First-principles data

Within r2SCAN ΔSCF, a hydroxyl's O at interstitial H (charge +1) in amorphous indium-zinc oxide (1:5 In:Zn) (remark: a learned potential made the glass; without the cell's charged background, about 0.2 eV higher per unit of positive charge; most sites include a lasting rearrangement of the glass) is found to have an O 1s XPS binding-energy shift from the element's mean in the defect-free film (8-site average) of 1.77 eV, a minimum ΔEB(O 1s) over 8 sites, referenced to the mean for O in the defect-free film of 1.30 eV and an O 1s core-level binding energy shift relative to the O average in the defect-free film (maximum over 8 sites) of 2.48 eV.

Within HSE06 ΔSCF, an Al atom (bonded to 3 O at 1.75 to 1.78 Å and 1 N at 1.83 Å; bonded to the added N; 0.5 Å into the amorphous Al2O3 from the interface) at an O vacancy with added N (charge 0; spin moment 1 μB; 0.6 Å into the amorphous InGaZnO4 from the interface) in a stack of amorphous Al2O3 film on amorphous InGaZnO4 (remark: atoms' shifts narrowly missed their lab check; one small model of the interface; the mean of any spin-split line; the frozen core made Al's shifts 12% off in test molecules) is found to have an EB − ⟨EB⟩ for Al 2p (average taken inside the amorphous Al2O3 without the defect) of -0.37 eV.

Within r2SCAN+rVV10, the Ti/o-ZrO2/Ti stack in short circuit ((111)-oriented Pca2_1 film, (0001)-oriented metal) (6 cation planes thick, hcp Ti strained to fit the film, single domain, polarization counted from cubic fluorite, at the interface that the polarization points away from) (remark: not checked against measurements; the electrode is strained by up to 7.4%; an electrode reconstructed; an interface reacted) is found to have an interlayer spacing between the last cation layer of the film and the first electrode layer of 2.83 angstrom, an out-of-plane buckling of the electrode's atomic layer adjacent to the film of 1.62 angstrom, a Q_Bader/A of the electrode's nearer half of 4.49 e/nm², an average net charge on the film's outermost oxygen atoms from Bader analysis of -1.39 e and a maximum protrusion of film oxygen beyond the film's outermost cations of 1.36 angstrom.

One Ar atom in Si28B6P4O75 glass (a borophosphosilicate with Si, B and P in the atomic proportions 14:3:2) (solute at rest in its lowest-energy site in one amorphous cell, centred 3.09 Å from the nearest atom of the solute-free host, minimum solute–host separation r(Ar–O) = 3.17 Å) was studied in r2SCAN+rVV10 (remark: the glass is a bond-switching model), where its net Bader charge of the argon atom equals 0.00 e, its max. glass-atom displacement equals 0.08 angstrom and its ΔE_strain of the amorphous host equals 0.00 eV.

An O vacancy holding two H (charge +1; as two H on metals; the missing O was bonded to 3 Ga and 1 Zn; nearest metals Ga at 1.8 Å, Ga at 2.0 Å, Ga at 2.4 Å, Zn at 2.5 Å and Ga at 3.5 Å) in amorphous In-Ga-Zn oxide (In:Ga:Zn = 1:4:1) was studied in DFT-r2SCAN (remark: not checked against measurements; a learned potential made the glass; the structure isn't a minimum in HSE06; this form is never the stable one in HSE06), where its second-moment width √M2 of the full In, Ga and H ESR hyperfine envelope equals 19.1 mT, its standard deviation of the full EPR spectrum due to In, Ga and H hyperfine splittings excluding the largest-contributing nucleus equals 1.8 mT and its PR_spin (fraction of cell, ≈170 atoms) equals 0.028.

the gas-phase dissociative electron attachment e⁻ + GeCl3(NEt2) → GeCl3⁻ + NEt2 was studied in B2GP-PLYP-D3(BJ)//ωB97X-D3(BJ) (remark: not checked against measurements), where its thermochemical threshold at 0 K equals -0.66 eV.

Within RPBE, diffusion of the Si self-interstitial along the (113) twin boundary in C54 TiSi2 (with a the shortest axis and c the longest) (remark: not checked against measurements; may depend on the cell's width) is found to have a segregation energy of the defect from the TiSi2 lattice interior (negative = trapped at the boundary) of -1.79 eV.

A Si dangling bond (backed by two Si and one Ge, a model of the Pb1 centre) near the interface of SiO2/Si0.75Ge0.25(001) strained to Si (1.0 Å into the Si0.75Ge0.25 from interface 1, total charge 0, reaction: Si• + HF → Si-F + H) was studied in LC-ωPBE (remark: one path at one site in one model; a route with other bond changes is lower; an end point may not be fully relaxed; more than one step, with one saddle converged; the path dips below its start; not checked against measurements), where its forward energy barrier equals 2.22 eV.